Hf27Si5 (P21/m), no spin; r2SCAN; volumetric mass density 12.36 g/cm³; atomisation energy per atom 6.37 eV/atom; total DOS at the Fermi energy 0.566 per eV per atom
rock-salt ScN (Fm-3m); r2SCAN; volumetric mass density 4.30 g/cm³; energy relative to competing phases -280 meV per atom; atomisation energy per atom 6.59 eV/atom; vs lab value: density 4.21 g/cm³ (cubic, theoretical density), cohesive energy 6.7 eV per atom (rock-salt)
monoclinic GeS₄ (P2₁/c); r2SCAN+rVV10; volumetric mass density 2.56 g/cm³; energy relative to competing phases 7 meV per atom; atomisation energy per atom 3.51 eV/atom
tetragonal CaAl₂HfO₆ (P4/mmm); r2SCAN; volumetric mass density 5.07 g/cm³; energy relative to competing phases 293 meV per atom; atomisation energy per atom 6.46 eV/atom
triclinic YCu₅S₄ (P1̄); r2SCAN+rVV10; volumetric mass density 5.39 g/cm³; energy relative to competing phases 39 meV per atom; atomisation energy per atom 4.48 eV/atom
monoclinic HfRuTe₄ (P2₁/m); r2SCAN+rVV10; volumetric mass density 8.10 g/cm³; atomisation energy per atom 4.46 eV/atom; total DOS at the Fermi energy 0.70 per eV per atom
cubic TaAl (Fd3̄m); r2SCAN+rVV10; volumetric mass density 10.47 g/cm³; atomisation energy per atom 6.03 eV/atom; total DOS at the Fermi energy 0.718 per eV per atom
monoclinic La₂BiS₅ (P2₁/m); r2SCAN+rVV10; volumetric mass density 5.43 g/cm³; energy relative to competing phases 18 meV per atom; atomisation energy per atom 5.04 eV/atom
monoclinic Ag₂ZnSb (C2/m); r2SCAN+rVV10; volumetric mass density 8.75 g/cm³; energy relative to competing phases 35 meV per atom; atomisation energy per atom 2.71 eV/atom; total DOS at the Fermi energy 0.30 per eV per atom
trigonal Mn₃RuGaSb₅ (P3m1); r2SCAN+rVV10; volumetric mass density 7.10 g/cm³; energy relative to competing phases 55 meV per atom
tetragonal Sc₂Bi (P4/nmm); r2SCAN+rVV10; volumetric mass density 6.82 g/cm³; energy relative to competing phases -28 meV per atom; atomisation energy per atom 4.34 eV/atom; total DOS at the Fermi energy 0.63 per eV per atom
Ca5Pd3N5 (P4/mmm); r2SCAN; volumetric mass density 4.71 g/cm³; energy relative to competing phases 72 meV per atom; atomisation energy per atom 4.25 eV/atom; total DOS at the Fermi energy 0.36 per eV per atom
monoclinic Ta₄N (C2/m); r2SCAN; volumetric mass density 15.81 g/cm³; energy relative to competing phases -5 meV per atom; atomisation energy per atom 7.95 eV/atom; total DOS at the Fermi energy 0.45 per eV per atom
orthorhombic ZrSnGe₂ (Cmcm); r2SCAN; volumetric mass density 7.06 g/cm³; energy relative to competing phases 107 meV per atom; atomisation energy per atom 4.54 eV/atom; total DOS at the Fermi energy 0.26 per eV per atom
hexagonal CaAuSb (P6₃mc); r2SCAN+rVV10; volumetric mass density 8.15 g/cm³; energy relative to competing phases -112 meV per atom; atomisation energy per atom 3.85 eV/atom; total DOS at the Fermi energy 0.02 per eV per atom
Sr2Os2O7 (Fd-3m); r2SCAN; volumetric mass density 7.73 g/cm³; energy relative to competing phases 57 meV per atom; atomisation energy per atom 5.54 eV/atom